Calculated properties

According to PBE+D3, RbKBrI [P4/mmm] has a directional harmonic mean hole mass ⟨1/m_h*⟩⁻¹ of 1.469 m_e.

At the PBE level, Na3VAs2Cl2 [Fmm2] shows a directional harmonic mean hole mass ⟨1/m_h*⟩⁻¹ of 0.907 m_e.

At the vdW-DF-C09 level, rhombohedral Y2ScInN4 [R3m] (biaxial ε_∥ = -1.5%, (0001) plane) shows a directional harmonic mean hole mass ⟨1/m_h*⟩⁻¹ of 0.419 m_e.

According to AM05, monoclinic Al2GeSiO7 [Cm] (remark: doubtful) has a directional harmonic mean hole mass ⟨1/m_h*⟩⁻¹ of 1.931 m_e.